DFT results

[r²SCAN+rVV10 with HSE06 band edges] orthorhombic Ag3Sn(001)/tetragonal Ca4Sb2O(001) stack (remark: this method failed a lab check: a barrier's change between two metals on one substrate): n-SBH = 0.741 eV, p-SBH = 0.624 eV
[HSE06 with r²SCAN's spin-orbit shift] Mo0.75W0.25Te2/SnS2 van der Waals heterostructure (remark: unreliable, as it has next to no gap): calculated bandgap of SnS2 = 2.46 eV, calculated bandgap of Mo0.75W0.25Te2 = 1.33 eV
[r²SCAN+rVV10] rhombohedral NaInSe2(10-14) deposited on cubic GaAs(110): work of separation = 0.563 J/m^2, shortest film–substrate distance = 2.58 Å, interfacial dipole shift = -1.13 eV
[r²SCAN+rVV10 with HSE06 band edges] tetragonal AlInP2(100) [zincblende (110)]/tetragonal Cs2HgO2(110) stack: VBO (AlInP2 − Cs2HgO2) = 0.755 eV, CBO (AlInP2 − Cs2HgO2) = -0.466 eV
[r²SCAN+rVV10 with HSE06 band edges] body-centered tetragonal In(101)/rhombohedral Al4C3(0001) stack, lattice match 2 (remark: this method failed a lab check: a barrier's change between two metals on one substrate): n-SBH = 0.472 eV, p-SBH = 1.67 eV
[r²SCAN+rVV10] scheelite-type HfGeO4(001) deposited on tetragonal Zr3GeO8(001): work of separation = 3.20 J/m^2, shortest film–substrate distance = 2.15 Å, interfacial dipole shift = -0.159 eV
[r²SCAN+rVV10 with HSE06 band edges] rhombohedral RbHoS2(0001)/hexagonal CdS(10-10) stack (remark: 4f levels left out): VBO (RbHoS2 − CdS) = 2.19 eV, CBO (RbHoS2 − CdS) = 3.16 eV
[r²SCAN] Zr3Sn/a-HfSiO4 gate stack (remark: a learned potential made the glass; this method failed a lab check: effective work function on HfO₂): effective work function = 4.03 eV
[r²SCAN+rVV10] δ-NbN(100) deposited on NaCl-type ThGe(100): work of separation = 1.81 J/m^2, shortest film–substrate distance = 2.44 Å, contact potential difference Φ(NbN) − Φ(ThGe) = -0.534 eV
[r²SCAN+rVV10] 1L-HfSe2 in contact with IrTe2: ideal work of separation (unrelaxed) = 0.281 J/m^2, interface distance d = 3.40 Å, contact work function = 5.12 eV, vacuum level shift on adding the 2D layer = -0.0494 eV
[r²SCAN+rVV10] cubic MgS(100) deposited on rhombohedral TlBiS2(0001): work of separation = 0.226 J/m^2, shortest film–substrate distance = 3.11 Å, interfacial dipole shift = -0.127 eV
[r²SCAN+rVV10] cubic ZrMo2(111) deposited on C15 NdPt2(111): work of separation = 4.77 J/m^2, shortest film–substrate distance = 2.72 Å, contact potential difference Φ(ZrMo2) − Φ(NdPt2) = -1.01 eV
[r²SCAN] praseodymium nickel telluride Pr3NiTe (Cmcm) (remark: 4f moments left out; the magnetic order is undecided): magnetic moment = 0.07 μB/atom
[r²SCAN+rVV10 with HSE06 band edges] tetragonal Ba3SiO5(110)/orthorhombic Ta3N5(001) stack, lattice match 2: VBO (Ba3SiO5 − Ta3N5) = -0.151 eV, CBO (Ba3SiO5 − Ta3N5) = 2.55 eV
[r²SCAN+rVV10] tetragonal CuBSe2(110) deposited on cubic SrO(100): work of separation = 0.306 J/m^2, shortest film–substrate distance = 3.10 Å, interfacial dipole shift = 0.428 eV
[r²SCAN+rVV10] cubic MgAl2O4(111) deposited on benitoite-type BaTiSi3O9(11-20): work of separation = 2.54 J/m^2, shortest film–substrate distance = 1.63 Å, interfacial dipole shift = -1.31 eV